{"compound": "clean W(110) surface", "system": "reaction SiH2(NEt2)2 → SiH2(NEt2)* + NEt2* (SiH2(NEt2)2 = bis(diethylamino)silane) at a full inhibitor layer of butanethiol (bound by BuSH → C4H9S* + ½ H2; 6.1 per nm²), less one molecule per cell,, 1.48 nm² slab cell, gas phase at 10 Pa", "method": "transition-state theory on optB88-vdW//r²SCAN+rVV10", "remark": "not checked against measurements; from a constrained structure, not a true saddle; the inhibitors move aside, over an unknown barrier; the reference layer relaxed to a lower form; the top may be a constrained point on the way into the layer; with estimated vibrations", "log10 of the rate constant of the reaction from the adsorbed state in s⁻¹ (250 °C)": -22.1}
{"compound": "amorphous SiO2 film surface with an areal OH density of 4.1/nm²", "system": "reaction O-H* + Ru(EtCp)2 → O-Ru(EtCp)* + EtCpH (Ru(EtCp)2 = bis(ethylcyclopentadienyl)ruthenium) at a full inhibitor layer of (dimethylamino)trimethylsilane (bound by SiMe3(NMe2) + H* → SiC3H9* + C2H7N; 2.8 per nm²), less one molecule per cell,, 1.45 nm² slab cell, gas phase at 10 Pa", "method": "transition-state theory on rev-vdW-DF2//r²SCAN+rVV10", "remark": "not checked against measurements; one patch of a glass that a learned potential made; the slab has a lower form; with estimated vibrations", "log10 of the rate constant of desorption of the gaseous product in s⁻¹ (250 °C)": 9.5}
{"compound": "clean Ru(10-10) surface", "system": "MoCl5 adsorbed on a full inhibitor layer of aniline (bound by aniline → C6H6N* + ½ H2; 3.3 per nm²), supercell area of 0.92 nm²", "method": "transition-state theory on rev-vdW-DF2//r²SCAN+rVV10", "remark": "not checked against measurements; each molecule is taken to wait as the bound ion; its electronic state is in doubt; r2SCAN+rVV10's magnetism here may be an artefact; the adsorbed precursor is ionized, so this holds only at about one per cell; with estimated vibrations", "Arrhenius activation energy of molecular desorption (400 °C) [eV]": 1.52, "log10 of the rate constant of molecular desorption in s⁻¹ (250 °C)": 2.2, "log10 of the rate constant of molecular desorption in s⁻¹ (400 °C)": 5.5, "log10 of the rate constant of molecular desorption in s⁻¹ (550 °C)": 7.5}
{"compound": "clean Mo(110) surface", "system": "reaction C8H20NSi* → CH2* + C7H18NSi* at a full inhibitor layer of butyl(dimethylamino)dimethylsilane (bound by SiMe2(nBu)(NMe2) → SiC8H20N* + ½ H2; 2.0 per nm²), supercell area of 1.54 nm²", "method": "transition-state theory on rev-vdW-DF2//r²SCAN+rVV10", "remark": "r2SCAN+rVV10 missed its lab check on layers' densities and losses; an unconfirmed saddle; the products may lie far above their lowest places; with estimated vibrations", "log10 of the reverse rate constant in s⁻¹ (250 °C)": 8.4}
{"compound": "clean (001) surface of C54-type TiSi2", "system": "reaction C6H6N* + H2 → aniline + H* at a full inhibitor layer of aniline (bound by aniline → C6H6N* + H*; 4.5 per nm²), 1.57 nm² slab cell, gas phase at 10 Pa", "method": "transition-state theory on optB88-vdW//r²SCAN+rVV10", "remark": "r2SCAN+rVV10 missed its lab check on layers' densities and losses; the slab has a lower form", "Arrhenius activation energy of the reaction from the adsorbed state (250 °C) [eV]": 1.00, "log10 of the rate constant of the reaction from the adsorbed state in s⁻¹ (250 °C)": 2.8, "log10 of the reaction probability per collision (250 °C)": -14.5}
{"compound": "amorphous Al2O3 film surface with an areal OH density of 7.2/nm²", "system": "reaction SiPh(OMe)3 → SiPh(OMe)2* + OMe* (with one of the surface's OH pulled off it and onto the Si, so that the unit has no bond to the surface; SiPh(OMe)3 = trimethoxy(phenyl)silane), 2.22 nm² slab cell, gas phase at 10 Pa", "method": "transition-state theory on rev-vdW-DF2//r²SCAN+rVV10", "remark": "this method missed its lab check on sticking probabilities; a higher saddle may lie on the way; a product has no bond to the surface, and might desorb; one patch of a glass that a learned potential made; the product can fall back, so it assumes a further step that takes 1 s; the slab has a lower form; with estimated vibrations", "log10 of the net rate per site in s⁻¹, ignoring competing reactions (150 °C)": -5.5, "log10 of the net rate per site in s⁻¹, ignoring competing reactions (250 °C)": -7.6, "log10 of the net rate per site in s⁻¹, ignoring competing reactions (350 °C)": -9.1, "log10 of the net rate per site in s⁻¹, ignoring competing reactions (450 °C)": -10.1}
{"compound": "bare TiN(100)", "system": "(ethylcyclopentadienyl)(pyrrolyl)ruthenium adsorbed on a full inhibitor layer of bis(dimethylamino)dimethylsilane (bound by SiMe2(NMe2)2 → SiC4H12N* + C2H6N*; 1.1 per nm²), 1.78 nm² cell", "method": "r²SCAN+rVV10", "remark": "not checked against measurements; its electronic state is in doubt", "molecular adsorption energy (negative if bound) [eV]": -0.71}
{"compound": "Co native oxide surface model: wurtzite CoO(0001), 5.7 OH/nm², all bridging", "system": "HfI4 adsorbed, supercell area of 1.40 nm²", "method": "HSE06-D3(BJ)//r²SCAN+rVV10", "remark": "not checked against measurements; includes a rearrangement of the surface", "molecular adsorption energy (negative if bound) [eV]": -4.49}
{"compound": "amorphous HfO2 with 6.7 OH per nm²", "system": "1-octanethiol adsorbed, 2.39 nm² cell, gas at 10 Pa", "method": "transition-state theory on r²SCAN+rVV10", "remark": "not checked against measurements; one patch of a glass that a learned potential made", "log10 of the equilibrium fractional coverage by the intact molecule, ignoring reactions (250 °C)": -1.5}
{"compound": "Si0.5Ge0.5(100)-(2×1), with one H on each dimer atom", "system": "reaction Ge-H* + MoCl5 → Ge-Cl* + MoHCl4, 1.22 nm² cell, gas at 10 Pa", "method": "transition-state theory on r²SCAN+rVV10", "remark": "this method missed its lab check on sticking probabilities; one random arrangement of the alloy; with estimated vibrations", "log10 of the prefactor of the reaction from the adsorbed state in s⁻¹ (250 °C)": 12.1, "log10 of the rate constant of the reaction from the adsorbed state in s⁻¹ (250 °C)": 6.1}
{"compound": "amorphous Si3N4 with 4.3 NH2 and 4.3 NH per 100 Å² of surface", "system": "reaction Ru(tmm)(CO)3 → Ru(tmm)(CO)2* + CO (Ru(tmm)(CO)3 = tricarbonyl(trimethylenemethane)ruthenium) at a full inhibitor layer of phenol (bound by phenol → C6H5O* + H*; 1.7 per nm²), supercell area of 1.16 nm²", "method": "r²SCAN+rVV10", "remark": "not checked against measurements; its edge-sharing tetrahedra may be unusually reactive; one patch of a glass that a learned potential made; the slab has a lower form", "reaction energy (from the separated reactants to the adsorbed products) [eV]": 0.39, "reaction energy (from the separated reactants to the separated products) [eV]": 0.49}
{"compound": "uncovered cubic TaN(100) in a distorted form", "system": "reaction aniline → NHPh* + H* (by N-H scission, with the H going to the surface's N), supercell area of 1.54 nm²", "method": "optB88-vdW//r²SCAN+rVV10", "remark": "r2SCAN+rVV10 missed its lab check on barriers; a structure isn't fully relaxed; its electronic state is in doubt; the ideal slab's distortion is peculiar to this cell", "activation barrier (from the adsorbed state) [eV]": 1.26, "transition-state energy (relative to the separated reactants) [eV]": -0.88}
{"compound": "native-oxide model for ruthenium consisting of a disordered RuO2 layer on Ru(0001) with 3.8 OH per square nanometre", "system": "reaction C3H9Si* + H2O → C3H10OSi + H* at a full inhibitor layer of (dimethylamino)trimethylsilane (bound by SiMe3(NMe2) + H* → SiC3H9* + C2H7N; 2.5 per nm²), supercell area of 1.57 nm²", "method": "rev-vdW-DF2//r²SCAN+rVV10", "remark": "r2SCAN+rVV10 missed its lab check on layers' densities and losses; a higher saddle may lie on the way; a lower path may exist; its electronic state is in doubt; one patch of a glass that a learned potential made", "activation barrier (from the adsorbed state) [eV]": 1.91, "transition-state energy (relative to the separated reactants) [eV]": 1.16}
{"compound": "amorphous MoO3 with 4.1 OH per nm² (a model of molybdenum's native oxide)", "system": "reaction O-H* + Ru(EtCp)(dmpd) → O-Ru(dmpd)* + EtCpH (Ru(EtCp)(dmpd) = (2,4-dimethylpentadienyl)(ethylcyclopentadienyl)ruthenium), 1.46 nm² cell", "method": "HSE06-D3(BJ)//r²SCAN+rVV10", "remark": "r2SCAN+rVV10 missed its lab check on barriers; a spin crossing wasn't calculated; an approximate top, which may be no true saddle; an electron probably moves on adsorption; its electronic state is in doubt; one patch of a glass that a learned potential made; the adsorbed molecule is an ion; the path was followed in a higher electronic state", "activation barrier (from the adsorbed state) [eV]": 1.83}
{"compound": "Si(110):H with one Si–H bond per top-layer atom", "system": "reaction Si-H* + GeCl4 → Si-GeCl3* + HCl, supercell area of 1.25 nm²", "method": "optB88-vdW//r²SCAN+rVV10", "remark": "r2SCAN+rVV10 missed its lab check on barriers", "activation barrier (from the adsorbed state) [eV]": 2.20, "transition-state energy (relative to the separated reactants) [eV]": 1.76}
{"compound": "bare Cu(111)", "system": "reaction Ru(EtCp)2 → C14H17Ru* + H* (by C-H scission; Ru(EtCp)2 = bis(ethylcyclopentadienyl)ruthenium) at a full inhibitor layer of 1,2,4-triazole (bound by triazole → C2H2N3* + ½ H2; 5.4 per nm²), less one molecule per cell,, 1.48 nm² cell, gas at 10 Pa", "method": "transition-state theory on optB88-vdW//r²SCAN+rVV10", "remark": "not checked against measurements; an unconfirmed saddle; the inhibitors move aside, over an unknown barrier; with estimated vibrations", "Arrhenius activation energy of the reaction from the adsorbed state (250 °C) [eV]": 2.10, "log10 of the rate constant of the reaction from the adsorbed state in s⁻¹ (250 °C)": -6.4, "log10 of the reverse rate constant in s⁻¹ (250 °C)": 8.1, "log10 of the reaction probability per collision (250 °C)": -16.6}